First-principles data

HfSH2 (R3m) | HSE06 | calculated band gap: 1.0 eV